First-principles data

Zn2SrP2 (P-3m1, #164) by DD-r2SCANH with spin-orbit coupling → lowest direct band-to-band transition energy minus band gap in DD-r2SCANH 0.25 eV
ordered CuGaTe1.5S0.5 (C2, #5) by DD-r2SCANH with spin-orbit coupling → lowest direct band-to-band transition energy minus band gap in DD-r2SCANH 0.00 eV
Ag2BaSiS4 (I222, #23) by DD-r2SCANH with spin-orbit coupling → lowest direct band-to-band transition energy minus band gap in DD-r2SCANH 0.27 eV
wurtzite cadmium(II) telluride by DD-r2SCANH with spin-orbit coupling → lowest direct band-to-band transition energy minus band gap in DD-r2SCANH 0.00 eV
potassium triniobate (P2_1/m, #11) by DD-r2SCANH with spin-orbit coupling → lowest direct band-to-band transition energy minus band gap in DD-r2SCANH 0.07 eV
ordered KMg0.5Zn0.5F3 (Fm-3m, #225) by DD-r2SCANH with spin-orbit coupling → lowest direct band-to-band transition energy minus band gap in DD-r2SCANH 0.00 eV
BiK3As6Se12 (P-3, #147) by DD-r2SCANH with spin-orbit coupling → lowest direct band-to-band transition energy minus band gap in DD-r2SCANH 0.00 eV
bismuth orthoarsenate (P2_1/c, #14) by DD-r2SCANH with spin-orbit coupling → lowest direct band-to-band transition energy minus band gap in DD-r2SCANH 0.10 eV
AlSr3Sb3 (Cmce, #64) by DD-r2SCANH with spin-orbit coupling → lowest direct band-to-band transition energy minus band gap in DD-r2SCANH 0.00 eV
orthorhombic SrSnO3 (Pnma) by DD-r2SCANH with spin-orbit coupling → lowest direct band-to-band transition energy minus band gap in DD-r2SCANH 0.04 eV
DySiO (R-3m, #166) by DD-r2SCANH (remark: 4f levels left out) → lowest direct band-to-band transition energy minus band gap in DD-r2SCANH 0.43 eV
Na2ThSe3 (C2/m) by DD-r2SCANH with spin-orbit coupling → lowest direct band-to-band transition energy minus band gap in DD-r2SCANH 0.04 eV